Computed values

crystal  system  functional  remark  Si 2p3/2 binding energy (referenced to the vacuum level of the adsorbate-free surface, calibrated to one measured line) [eV]  silicon 2p3/2 core-electron binding energy shift (ΔCEBE) from the same level in the substrate [eV]
2×1-reconstructed Si(100) slab with both atoms of every dimer singly F-terminated  surface Si atom (bonded to F and 3 Si, and to N of the adsorbate; 1.1 Å below the adsorbate-free surface's top heavy atom) beside intact adsorbed Ta(NMe2)5, coverage 0.85 per nm²  HSE06 ΔSCF on r²SCAN+rVV10 geometries  its lab check passed, but had no case like this; at best metastable, as a reacted form is lower  107.05  1.33